Computed values

1. Mg-Ag-Au compound Mg₂Ag₃Au₄ (C2/m, No. 12): r²SCAN minimum magnesium–gold bond distance d_min 2.85 Å, shortest Ag–Ag distance 2.86 Å, minimum silver–gold bond distance d_min 2.87 Å
2. RbK2CrF6 (P21/c): r2SCAN+U minimum chromium–fluorine bond distance d_min 1.92 Å, minimum potassium–fluorine bond distance d_min 2.61 Å, minimum rubidium–fluorine bond distance d_min 2.66 Å
3. Ba-Pd-Zn compound Ba₃Pd₄Zn₂ (C2/m, No. 12): r²SCAN minimum palladium–zinc bond distance d_min 2.58 Å, minimum barium–palladium bond distance d_min 3.22 Å
4. Pd-Ga-Sn compound Pd₇Ga₂Sn (I4/mmm, No. 139): r²SCAN minimum palladium–gallium bond distance d_min 2.51 Å, shortest Pd–Pd distance 2.81 Å, minimum palladium–tin bond distance d_min 2.81 Å
5. Fe-Ni-Pt compound Fe₂NiPt₉ (P4/mmm, No. 123): r²SCAN minimum iron–platinum bond distance d_min 2.70 Å, minimum nickel–platinum bond distance d_min 2.74 Å, shortest Pt–Pt distance 2.74 Å
6. Cu2O(SeO4) (C2/m): r²SCAN minimum selenium–oxygen bond distance d_min 1.63 Å, minimum copper–oxygen bond distance d_min 1.91 Å
7. rhodium boride (Rh₅B₂) (C2/c, No. 15): r²SCAN minimum rhodium–boron bond distance d_min 2.14 Å
8. Zr-Pd-Pt-Zn compound Zr₃PdPt₂Zn₃ (P6̄2m, No. 189): r²SCAN minimum palladium–zinc bond distance d_min 2.58 Å, minimum platinum–zinc bond distance d_min 2.68 Å, minimum zirconium–platinum bond distance d_min 2.80 Å
9. La4SnPS2 (P2/m): r2SCAN+rVV10 minimum lanthanum–sulfur bond distance d_min 2.99 Å, minimum lanthanum–phosphorus bond distance d_min 3.03 Å, minimum lanthanum–tin bond distance d_min 3.11 Å
10. Fe2Co4Zn2C (I4/mmm): r²SCAN minimum iron–carbon bond distance d_min 1.90 Å, minimum cobalt–carbon bond distance d_min 1.92 Å, minimum cobalt–zinc bond distance d_min 2.54 Å
11. cesium hydride (CsH) (Cmcm, No. 63): r2SCAN+rVV10 minimum cesium–hydrogen bond distance d_min 3.09 Å
12. Ba-Ag-Au compound BaAg₂Au (R3m, No. 160): r²SCAN shortest Ag–Ag distance 2.79 Å, minimum silver–gold bond distance d_min 2.82 Å, minimum barium–silver bond distance d_min 3.29 Å
13. sodium gallium fluoride (Na₅Ga₃F₁₄) (P2₁/c, No. 14): r²SCAN minimum gallium–fluorine bond distance d_min 1.85 Å, minimum sodium–fluorine bond distance d_min 2.22 Å
14. ordered Sr₀.₅Ca₁.₅UN₃ (C2/m, No. 12): r²SCAN minimum uranium–nitrogen bond distance d_min 2.10 Å, minimum calcium–nitrogen bond distance d_min 2.38 Å, minimum strontium–nitrogen bond distance d_min 2.58 Å
15. zirconium cobalt boride (ZrCoB₄) (Pbam, No. 55): r²SCAN shortest B–B distance 1.68 Å, minimum cobalt–boron bond distance d_min 2.14 Å, minimum zirconium–boron bond distance d_min 2.49 Å
16. BaCu₂(PO₄)₂·H₂O (P2₁2₁2₁, No. 19): r²SCAN minimum hydrogen–oxygen bond distance d_min 0.97 Å, minimum phosphorus–oxygen bond distance d_min 1.51 Å, minimum copper–oxygen bond distance d_min 1.91 Å, minimum barium–oxygen bond distance d_min 2.73 Å
17. americium molybdenum oxide (AmMoO₅) (P2₁/c, No. 14): r²SCAN minimum molybdenum–oxygen bond distance d_min 1.75 Å, minimum americium–oxygen bond distance d_min 2.10 Å
18. Sc₆GeSb₂Se₃ (C2/m, No. 12): r²SCAN minimum scandium–germanium bond distance d_min 2.68 Å, minimum scandium–selenium bond distance d_min 2.73 Å, minimum scandium–antimony bond distance d_min 2.86 Å
19. Cs₂NaZrOF₅ (I4mm, No. 107): r²SCAN minimum zirconium–oxygen bond distance d_min 1.86 Å, minimum zirconium–fluorine bond distance d_min 2.08 Å, minimum sodium–oxygen bond distance d_min 2.39 Å, minimum cesium–fluorine bond distance d_min 3.12 Å
20. C₇H₁₉Cl₂CuN₃ (P1̄, No. 2): r2SCAN+rVV10 minimum nitrogen–hydrogen bond distance d_min 1.02 Å, minimum hydrogen–carbon bond distance d_min 1.09 Å, minimum nitrogen–carbon bond distance d_min 1.47 Å, minimum nitrogen–copper bond distance d_min 1.98 Å, minimum hydrogen–chlorine bond distance d_min 2.29 Å
21. Ba3Au2 (R-3c): r²SCAN minimum barium–gold bond distance d_min 3.31 Å
22. KCd2P3O10 (P21/m): r²SCAN minimum phosphorus–oxygen bond distance d_min 1.50 Å, minimum cadmium–oxygen bond distance d_min 2.21 Å, minimum potassium–oxygen bond distance d_min 2.73 Å
23. NaBiTeS (R3m): r2SCAN+rVV10 minimum sodium–sulfur bond distance d_min 2.88 Å, minimum bismuth–sulfur bond distance d_min 2.90 Å, minimum bismuth–tellurium bond distance d_min 3.08 Å
24. thallium silver uranium sulfide (Tl₂Ag₂US₄) (C2/m, No. 12): r²SCAN minimum silver–sulfur bond distance d_min 2.54 Å, minimum uranium–sulfur bond distance d_min 2.71 Å, minimum thallium–sulfur bond distance d_min 2.98 Å
25. MoMnNi14 (P4/mmm): r²SCAN shortest Ni–Ni distance 2.46 Å, minimum manganese–nickel bond distance d_min 2.50 Å, minimum molybdenum–nickel bond distance d_min 2.50 Å
26. C₂₄H₁₈BrCo₂KO₈ (P1̄, No. 2): r2SCAN+rVV10 minimum hydrogen–carbon bond distance d_min 1.08 Å, minimum hydrogen–oxygen bond distance d_min 1.12 Å, minimum carbon–oxygen bond distance d_min 1.23 Å, shortest C–C distance 1.42 Å, minimum cobalt–carbon bond distance d_min 2.01 Å, minimum hydrogen–bromine bond distance d_min 2.63 Å
27. manganese palladium arsenide (Mn₃Pd₁₂As) (P4/mmm, No. 123): r²SCAN minimum manganese–palladium bond distance d_min 2.75 Å, shortest Pd–Pd distance 2.75 Å, minimum palladium–arsenic bond distance d_min 2.76 Å
28. ordered Rb₀.₅K₀.₅Au₂P (I4̄m2, No. 119): r2SCAN+rVV10 minimum gold–phosphorus bond distance d_min 2.33 Å, minimum potassium–gold bond distance d_min 3.69 Å, minimum rubidium–gold bond distance d_min 3.70 Å
29. Rb₂Ga₂Si₃O₁₀ (C2, No. 5): r²SCAN minimum silicon–oxygen bond distance d_min 1.61 Å, minimum gallium–oxygen bond distance d_min 1.82 Å, minimum rubidium–oxygen bond distance d_min 2.89 Å
30. C8H4Br2O2 (C2/c): r2SCAN+rVV10 minimum carbon–hydrogen bond distance d_min 1.08 Å, shortest C–C distance 1.36 Å, minimum carbon–oxygen bond distance d_min 1.36 Å, minimum carbon–bromine bond distance d_min 1.87 Å
31. Sc2Te (I4/mmm): r²SCAN shortest Sc–Sc distance 2.91 Å, minimum scandium–tellurium bond distance d_min 2.94 Å
32. Sr₂YBiCu₂O₇ (Ima2, No. 46): r2SCAN+U minimum copper–oxygen bond distance d_min 1.91 Å, minimum bismuth–oxygen bond distance d_min 2.16 Å, minimum yttrium–oxygen bond distance d_min 2.38 Å, minimum strontium–oxygen bond distance d_min 2.66 Å